ClCsI2Pb (Pmmm) was studied in DFT (PBEsol), where its hole mass (harmonic mean over directions) equals 0.512 m_e. Within WC, AlTaO4 (C2/m) is found to have a computed band gap of 4.05 eV.